First-principles data

Task: estimate the r2SCAN result for BaCaGe (100) (Pnma, no. 62) (slab thickness = 4.2 Å).
Answer: electron affinity 1.9 eV

Task: estimate the EAM (force field) result for Fe2Co2Ni5Au3 (Cm).
Answer: volume 13 Å³/atom

Task: estimate the PBEsol+D3 result for a substitutional bismuth impurity at the magnesium site in orthorhombic magnesium germanium nitride (Pna2_1, no. 33) (site fraction 1/8).
Answer: net spin moment of the cell 1 μB and largest spin moment on one atom 0.440 μB

Q: What does rVV10 give for a neutral S vacancy (site 2 of 3) in Mo3S3Se2Te (P3m1) (36-atom cell) (remark: doubtful)?
A: The net spin moment of the cell is 0.261 μB and the largest spin moment on one atom is 0.078 μB.

Q: What does HSE06+D3 give for a substitutional phosphorus impurity at the carbon site (next to 3 H) in H6NC2OCl (P2_1/m, no. 11) (site fraction 1/8)?
A: The calculated widest gap near the Fermi level is 3.097 eV, the calculated gap between filled and empty levels is 2.150 eV, the net spin moment of the cell is 1 μB and the largest spin moment on one atom is 0.237 μB.

Task: estimate the vdW-DF result for Y2GeCl2 (R-3m, no. 166) (remark: doubtful: the gap is so narrow that the bands may be inverted).
Answer: mean electron effective mass 0.33 m_e

Task: estimate the LDA result for Mg substituting for In in InBi (P4/nmm) (1 in 16) (remark: doubtful).
Answer: density of states within about 0.4 eV of the Fermi level 0.366 states/eV per atom

Task: estimate the HSE06 result for a substitutional iron impurity at the platinum site (next to 2 Ga, 8 Pt and 2 Ti) in TiPt6Ga (P4/mmm, no. 123) (site fraction 1/24).
Answer: substitution energy -0.2 eV